First-principles data

Calculations on an O atom (of a hydroxyl; neighbours Zn at 2.04 Å (which has 4 O), Zn at 2.09 Å (5 O), In at 2.15 Å (6 O); H at 0.987 Å; 0.99 Å from the defect) at interstitial H (charge +1; as a hydroxyl; nearest metals Zn at 2.4 Å, Zn at 2.5 Å, Zn at 2.6 Å, In at 2.7 Å and Zn at 2.9 Å) in amorphous InGaZnO4 (1 eV broadening, energy scale calibrated to ZnO's measured peak) with r2SCAN with a full core hole (remark: not checked against measurements; a learned potential made the glass; includes a lasting rearrangement of the glass) yield a peak cross-section of the O K-edge absorption (1st of 2 peaks) of 1.46 Mb and a peak cross-section of the O K-edge absorption (2nd of 2 peaks) of 1.05 Mb.